First-principles data

[HSE06 ΔSCF] GeO2 on Ge(001), Ge atom (bonded to 4 O at 1.71 to 1.91 Å; 3.2 Å from the defect's centre; 3.2 Å into the amorphous GeO2 from the interface) at an O vacancy (charge 0; 4.9 Å into the amorphous GeO2 from the interface) in a stack (remark: atoms' shifts narrowly missed their lab check; one small model of the interface; atoms move off their sites; includes this model's interface dipole; not converged with the cell's size): Ge 2p core-level shift relative to the mean binding energy inside defect-free Ge = 2.72 eV
[PBEsol ΔSCF on r2SCAN geometries] diamond-cubic Ge (space group Fd-3m), Si on Ge's site next to interstitial Li, at the measured lattice, charge +1, atom: Ge with 3 Ge at 2.44 to 2.50 Å, 1 Si at 2.45 Å and 1 Li at 2.53 Å, 2.4 Å from the defect (remark: such values missed their lab check; one k-point can split like atoms by about 0.3 eV): ΔBE(Ge 2p) vs. defect-free bulk = 0.31 eV